[r²SCAN on HSE06 geometries] anatase titania in I41/amd, no. 141, Mg–F complex (Mg_{Ti}–F_{O}), charge 0, spin 1/2, about C2v symmetry, nucleus: Ti with 6 O at 1.84 to 2.07 Å, 2.07 Å from the atom with the most spin, mean of 2 alike (remark: this charge is never the stable one; in a test radical the isotropic part was over 25% off the all-electron value): A_iso(⁴⁷Ti) = 4.97 MHz, axial component of the ⁴⁷Ti hyperfine tensor, (A∥ − a_iso)/2 = -0.23 MHz